| crystal | symmetry | system | functional | remark | result |
|---|---|---|---|---|---|
| the reaction Ta(NH3)Cl* → Ta(NH3)* + Cl* on N-terminated ε-TaN(10-11) | - | - | r2SCAN+rVV10//rev-vdW-DF2 | this method puts whole depositions too far uphill | energy change of the surface reaction, each species adsorbed on its own 0.16 eV |
| amorphous InGaZnO4 (a-InGaZnO4) | - | O atom (bonded to 1 In and 2 Ga; 2.78 Å from the defect) at an O vacancy holding one H (charge -1; as H on metal; the missing O was bonded to 3 In and 1 Zn; nearest metals Zn at 1.7 Å, In at 2.0 Å, In at 2.3 Å, In at 2.3 Å and Zn at 3.0 Å) | r2SCAN | such values missed their lab check; a learned potential made the glass; it may ionize in a larger cell; metals trap two of the electrons, and in HSE06 such forms are almost never as stable as charge +1 | ¹⁷O NMR quadrupolar coupling parameter C_Q 4.11 MHz; η (EFG) 0.53 |
| AuAl2 | Fm-3m, no. 225 | substitutional carbon impurity at the gold site | RPBE | not checked against measurements | formation energy relative to the most stable C site in the extreme Au-rich limit, where a native defect has zero formation energy 0.60 eV; formation energy relative to the most stable C site in the extreme Al-rich limit, where a native defect has zero formation energy 0.00 eV; defect formation energy relative to the lowest-energy C site, with chemical potentials halfway between their extremes 0.00 eV |
| PO on the silicon-terminated IrSi(011) surface, Miller index referred to axes b < a < c | - | - | r2SCAN+rVV10//rev-vdW-DF2 | the same calculation in rev-vdW-DF2 missed its lab check | formation energy taking H2O(g), PH3(g) and H2(g) as reference states -1.95 eV |
| Ge | Fd-3m, no. 227 | compression ∥ [111], all other σij = 0 | r2SCAN | - | separation r(Ge–Ge) of the neighboring atoms pulled apart most under compression to 10% strain 2.446 angstrom; separation r(Ge–Ge) of the neighboring atoms pulled apart most under compression to 12% strain 2.449 angstrom; separation r(Ge–Ge) of the neighboring atoms pulled apart most under compression to 14% strain 2.453 angstrom; separation r(Ge–Ge) of the neighboring atoms pulled apart most under compression to 16% strain 2.457 angstrom; separation r(Ge–Ge) of the neighboring atoms pulled apart most under compression to 17.4% strain 2.463 angstrom; separation r(Ge–Ge) of the neighboring atoms pulled apart most under compression to 18% strain 2.467 angstrom |
| cubic AlAs | - | substitutional carbon impurity at the aluminum site | DD-RSH-CAM | this method missed its lab check on levels | zero-phonon line (ZPL) for hole capture at q = 0 1.37 eV; relaxation energy for hole capture in charge state 0 0.22 eV; ⟨ħω⟩ (h⁺ capture, initial q = 0) 38 meV; lower bound on the electron–phonon coupling strength (Huang–Rhys S) for hole capture at defect charge 0 5.8; classical barrier for nonradiative hole capture in charge state 0 1.52 eV; PL peak position for radiative hole capture by the 0 charge state 1.15 eV |
| gas-phase reaction SnF4(OMe2) → SnF4 + Me2O | - | - | r2SCAN-D4//PBE0-D3(BJ) | not checked against measurements | BDE_298 89.5 kJ/mol |
| the aqueous equilibrium [Cu(NH3)(H2O)2]⁺ ⇌ [Cu(NH3)(OH)] + H2O + H⁺ | - | - | ωB97M-V/SMD//B3LYP-D4 with 12 explicit outer waters | this method missed its lab check; the method's mean absolute error on like measurements is 1.6 log units | ionisation constant pKa at 25 °C 6.7; standard Gibbs free energy of reaction at 25 °C 38.5 kJ/mol |
| wurtzite GaN | - | gallium-site vacancy paired with hydrogen at an interstitial site, charge +1, spin 3/2, about Cs symmetry, nucleus: H with 1 N at 1.02 Å, part of the defect, 2.7 Å from the atom with the most spin | PBEsol on HSE06 geometries | a state with opposed spins is lower; the ground state is unsure | ¹H isotropic hyperfine coupling constant 1.02 MHz; ¹H dipolar hyperfine coupling T (A∥ = a_iso + 2T) 1.04 MHz; ∫(ρ↑ − ρ↓) dV over the atom's Voronoi cell 0.024 electrons |
| (21-31) twin boundary in hcp Ru with B solute | - | solute coverage of one atom per 0.93 nm² | RPBE | only its sign in r2SCAN was checked against measurements | Rice-Wang ΔW_sep per solute, no solute migration to a better surface site after cleavage (< 0 embrittling) 0.44 eV |
| Cl2 adsorbed on TiN(111), with a full layer of O in the places of the next N, and H on one O in three | - | coverage 1.08 per nm², intact | rev-vdW-DF2 | not checked against measurements; an idealized termination; at best metastable, as a reacted form is lower in r2SCAN+rVV10 | binding energy to the surface (negative if bound) -0.46 eV |
| α-cristobalite SiO2(101) terminated by 4.9 non-geminal single silanol groups per nm² | - | reaction O-Hf(NEt2)3* + H2O + H2O → O-Hf(NEt2)2(OH)* + HNEt2 + H2O (co-reactant's ligand exchange; following O-H* + Hf(NEt2)4 → O-Hf(NEt2)3* + HNEt2; the grafted Hf is bonded to one O and one OH of the surface), 1.63 nm² surface cell | ωB97M-V//r2SCAN+rVV10 | not checked against measurements | co-adsorption energy of the two molecules in the initial state, with negative values meaning binding -1.03 eV; reaction energy from separated reactants to separated products, best site found -0.51 eV |
| a-HfO2 on a-SiO2 | - | Hf atom (bonded to 6 O at 1.92 to 2.28 Å; 2.9 Å from the defect's centre; 0.4 Å into the amorphous HfO2 from the interface) at interstitial H (charge +1; 2.1 Å into the amorphous SiO2 from the interface) in a stack | HSE06 | one small model of the interface | IAO-derived net atomic charge q(Hf) in the ground state 1.57 e |
| clean NiAl(110) | - | surface Ni atom (bonded to 6 Al and 4 Ni, and to Al of the adsorbate; 0.2 Å below the adsorbate-free surface's top heavy atom) beside intact adsorbed Al(NMe2)3, adsorbed at a surface density of 1.08 × 10¹⁴ per cm² | r2SCAN on r2SCAN+rVV10 geometries | - | Bader atomic charge q(Ni) in the electronic ground state -2.35 e; Q_Bader of Ni (final state, incl. core-hole charge) -1.60 e |
| single Cs atom on free-standing monolayer 1H-MoS2 with a V_MoS3 vacancy complex (one Mo and three neighbouring S, cut from the upper face) | - | - | HSE06+rVV10 on r2SCAN+rVV10 geometries | the same calculation in r2SCAN+rVV10 missed its lab check | Eb at the lowest-energy site, relative to the free atom (positive = bound) 3.32 eV; energy at the top of the pass-through barrier, relative to the atom far from the sheet 1.58 eV; energy at the global minimum site vs. adatom on the pristine sheet -1.14 eV; relative energy of the pass-through transition state (zero: adatom on pristine sheet) 3.76 eV |
| Si–Ge bond cleavage in SiH(GeH3)F-GeH3 (a cluster model of SiGe) by OH⁻ in aqueous solution | - | 3 additional explicit waters, etchant concentration 1 mol/L, associative mechanism, alternative to the lowest-energy path located | ωB97M-V/C-PCM//B3LYP-D4 | this method missed its lab check; rough, as a constrained structure stands in for a saddle; ωB97M-V's barriers for Ge and SiGe are far above those from measured etch rates | Gibbs energy of activation at 25 °C taken as the largest increase from the reactants or any preceding minimum 46.5 kJ/mol |
| C2H2/Co(0001) | - | - | optB88-vdW//rev-vdW-DF2 | the same calculation in rev-vdW-DF2 missed its lab check | ΔE_ads (negative for stable adsorption) -2.76 eV; formation energy referenced to gas-phase CH4 and H2 1.67 eV |
| a-InGaZnO (In:Ga:Zn = 1:4:1) | - | O atom (bonded to 3 Ga; to 1 In and 3 Ga without the defect; 3.33 Å from the defect) at interstitial H (charge -1; as a hydroxyl; nearest metals Ga at 2.6 Å, In at 2.7 Å, In at 2.8 Å, In at 2.9 Å and Zn at 2.9 Å) | LAK on r2SCAN geometries | such values missed their lab check; a learned potential made the glass; metals trap two of the electrons, and in HSE06 such forms are almost never as stable as charge +1; includes a lasting rearrangement of the glass | ¹⁷O NMR quadrupolar coupling parameter C_Q 5.36 MHz |
| amorphous Si3N4 slab terminated by NH2 (4.3 nm⁻²) and NH (4.3 nm⁻²) | - | surface N atom (bonded to H and Si, and to Ta of the adsorbate; 1.1 Å below the adsorbate-free surface's top heavy atom) beside intact adsorbed TaCl5, adsorbed at a surface density of 0.86 × 10¹⁴ per cm² | r2SCAN on r2SCAN+rVV10 geometries | one small patch, and a learned potential made the glass; the surface is metastable, as it has a lower form; a bond of the surface opens | Bader atomic charge q(N) in the electronic ground state -1.69 e; Q_Bader of N (final state, incl. core-hole charge) -1.44 e |
| gas-phase reaction Zn(C2H5)Br → ZnHBr + C2H4 | - | - | PBE0-D3(BJ) | not checked against measurements | molar reaction enthalpy at 298 K 121.0 kJ/mol; ΔrS(298 K, 1 bar) 134 J/(mol K) |
| strontium-doped ZrO2 in the polar Pca2_1 phase, Sr on 3.12% of cation sites with compensating V_O on 1.56% of O sites | - | (111) layer under equibiaxial strain of +2%, one Zr31SrO63 special quasi-random cell, domain-wall-free switching with interchange of spacer and polar sublayers | r2SCAN | the same calculation in r2SCAN+rVV10 missed its lab check; real films switch at far lower fields | forward intrinsic coercive field (maximum-slope estimate from the switching path) 5.2 MV/cm; Ec,int from the path's maximum slope, backward direction 5.5 MV/cm |
| gaseous H2NCH2CH2NH2 | - | name: ethylenediamine | PBE0-D3(BJ)//ωB97X-D3(BJ) | - | vertical IP 8.79 eV; adiabatic ionisation potential (AIP) 7.81 eV |
| H-transfer step from adsorbed CH3NH to the Cu(111) surface, CH3NH* → CH2NH* + H* | - | - | RPBE//rev-vdW-DF2 | - | forward activation barrier from the adsorbed reactant 1.17 eV |
| hexagonal La2O3 | P-3m1 | interstitial Mg, with the pure elements as reservoirs | HSE06 | a lower state may be missing; not checked against measurements | defect formation enthalpy with the Fermi energy at midgap 0.51 eV; preferred defect charge q with the electron chemical potential at mid-gap 2 e; defect formation energy ΔHD,q (q = +2, EF = EV) -4.76 eV |
| a-InGaZnO (In:Ga:Zn = 2:2:1) | - | In atom (bonded to 5 O at 2.05 to 2.37 Å), quenched structure 4, no defects | r2SCAN with semicore states | such values missed their lab check, which had only other elements; a learned potential made the glass; the sign means little, as η is near 1 | quadrupole coupling constant C_Q of ¹¹⁵In -219 MHz |
| MgO | Fm-3m | Au on Mg's site, charge -1, no free-carrier scattering, 1e20 defects/cm³ | r2SCAN + T-matrix and Boltzmann transport | this method missed its lab check on dopants that give free carriers; the defect's scattering is probably a little low; may not be converged in the phonon mesh | κ_lat(200 K) 48.6 W/m-K; κ_lat(400 K) 28.7 W/m-K; κ_lat(600 K) 19.6 W/m-K |
| h-BN | - | substitutional molybdenum impurity at the boron site | DD-RSH-CAM | - | closest molybdenum–nitrogen distance, charge state +2 1.81 angstrom; Mo dopant offset from the lattice site at q = +2 1.02 angstrom; closest molybdenum–nitrogen distance, charge state +1 1.88 angstrom; Mo dopant offset from the lattice site at q = +1 1.11 angstrom; closest molybdenum–nitrogen distance, charge state 0 1.96 angstrom; Mo dopant offset from the lattice site at q = 0 1.18 angstrom |
| 5-layer stack of InSe in AbbA BccB CaaC AbbA BccB stacking | - | stacking listed bottom to top, anions in uppercase | rev-vdW-DF2 with spin-orbit coupling | not checked against measurements | Γ-point CB edge position vs. top vacuum level -5.066 eV; layer 1 contribution to the CBM (layers counted from the bottom) 16 %; layer 2 contribution to the CBM (layers counted from the bottom) 20 %; layer 3 contribution to the CBM (layers counted from the bottom) 22 %; layer 4 contribution to the CBM (layers counted from the bottom) 22 %; layer 5 contribution to the CBM (layers counted from the bottom) 20 % |
| BH⁻ formation by gas-phase elimination of atomic F from BHF⁻ | - | - | ωB97M-V//ωB97X-D3(BJ) | not checked against measurements | dissociation energy (T = 0 K) 6.53 eV |
| capacitor at V = 0 (film: wurtzite AlN (0001), both electrodes: TaC (111) with C termination) | - | 8 cation layers thick, rock-salt TaC strained to match the film, abrupt interfaces, single domain | r2SCAN+rVV10 | the same calculation in HSE06 missed its lab check | Φn (P pointing away from the interface) 1.66 eV; n-type Schottky barrier with polarisation pointing towards the interface 3.34 eV; hole barrier height for polarization directed away from the interface 3.31 eV; depth of the valence-band maximum below the electrode Fermi level (P toward the interface) 1.63 eV |
| Si-I | - | substitutional oxygen impurity, charge 0, C2v symmetry, local vibrational mode: the 2nd highest of 2, mostly of atoms other than the defect's O | r2SCAN | - | higher of the kinetic energy distribution (KED) fractions for the 2 silicon atoms 1.69 Å from the defect's oxygen 0.40; fraction of the mode's kinetic energy on a Si atom 1.69 Å from the defect's O atom (smaller fraction of 2 such atoms) 0.40; fraction of the mode's kinetic energy localized on the defect's O atom 0.09 |
| Al6Re | Cmcm | interstitial Al | PBEsol + transition-state theory with r2SCAN vibrations | the same calculation in r2SCAN missed its lab check on diffusion in compounds | log₁₀ of the defect's own diffusivity parallel to a (cm²/s, not multiplied by defect concentration) at 300 °C -7.5 |